Computed values

r2SCAN+rVV10 with HSE06 band edges predicts that the interface between Zr(0001) and BaF2(111) has a Schottky barrier Φn of 1.95 eV.

r2SCAN+rVV10 with HSE06 band edges predicts that a Pm-3m TiRu(100) contact to I4/mcm RbN3(001) (remark: this method failed a lab check: a barrier's change between two metals on one substrate) has a Schottky barrier Φn of 2.46 eV and a Schottky barrier Φp of 3.10 eV.

r2SCAN with HSE06 band edges predicts that HfN on β-Ga2O3(100) (remark: this method failed its lab check) has a Schottky barrier Φn of 0.03 eV and a Schottky barrier Φp of 4.16 eV.

r2SCAN+rVV10 with HSE06 band edges predicts that monolayer PtTe2 on Re(0001) (remark: this method failed a lab check: a barrier's change between two contacts, against spectra) has a Schottky barrier Φn of 0.891 eV and a Schottky barrier Φp of -0.24 eV.

r2SCAN with hybrid band edges predicts that amorphous Si0.7Ti0.3O2 on 4H-SiC (remark: a learned potential made the glass; this method failed a lab check: barrier for electrons) has a conduction band offset (insulator relative to the semiconductor) of 1.079 eV.

r2SCAN+rVV10 with HSE06 band edges predicts that a P4/mbm Hf3Si2(110) contact to F-43m GaSb(110) (remark: this method failed a lab check: a barrier's change between two metals on one substrate) has a Schottky barrier Φn of 0.72 eV and a Schottky barrier Φp of -0.11 eV.

HSE06 gives Al in place of Si at the interface of TiN(001) on Si(001) (1.35×10¹⁴ per cm²) (remark: an idealized interface; the same calculation in r2SCAN failed its lab check) an n-type Schottky barrier height of 0.87 eV and a p-type Schottky barrier height of 0.28 eV.

r2SCAN with HSE06 band edges gives ZrW2 on diamond(001) (remark: this method failed its lab check) a Schottky barrier Φn of 3.95 eV and a Schottky barrier Φp of 1.34 eV.

r2SCAN with HSE06 band edges predicts that TiSb2 on SiGe(110) (remark: this method failed its lab check) has a Schottky barrier Φn of 0.67 eV and a Schottky barrier Φp of 0.37 eV.

r2SCAN+rVV10 with HSE06 band edges predicts that I4/mmm Pt2Si(112) on Fm-3m SrO(100) (remark: this method failed a lab check: a barrier's change between two metals on one substrate) has a Schottky barrier Φn of 3.22 eV and a Schottky barrier Φp of 1.55 eV.

r2SCAN with hybrid band edges gives amorphous Si0.7Sc0.3O1.85 on 4H-SiC (remark: a learned potential made the glass; this method failed a lab check: barrier for electrons) a conduction band offset (insulator relative to the semiconductor) of 2.354 eV.

r2SCAN+rVV10 with HSE06 band edges gives a Fm-3m TaC(100) contact to R-3m RbErS2(10-11) (remark: this method failed a lab check: a barrier's change between two metals on one substrate; 4f levels left out) a Schottky barrier Φn of 0.34 eV and a Schottky barrier Φp of 2.83 eV.